Simulation summary

crystal & space group & system & method & remark & computed direct band gap [eV] \\
\hline
zinc perrhenate & No. 164 & - & HSE03 & - & 5.095 \\
Cd2HgZn2S5 & Cm & (010) surface, 7.9 Å film & HSEsol & - & 2.545 \\
(001)-oriented Y$_{2}$OS$_{2}$ surface & No. 14 & 6.7 Å thick film & PBEsol & - & 2.392 \\
NaRhS$_{2}$ & No. 164 & - & HSE06 & - & 2.319 \\
(010)-oriented LiMgCl$_{2}$Br surface & No. 11 & 5.6 Å thick film & WC & - & 4.877 \\
Pb$_{3}$Sn$_{2}$S$_{5}$ & No. 12 & - & r²SCAN+rVV10 & doubtful: the gap is so narrow that the bands may be crossed or inverted & 0.108 \\
(11-20)-oriented CdZn$_{2}$Se$_{3}$ surface & No. 156 & 4.1 Å thick film & r²SCAN & - & 2.627 \\
(100)-oriented Ra$_{2}$TeF$_{2}$ surface & No. 139 & 8.9 Å thick film & HLE16 & - & 1.248 \\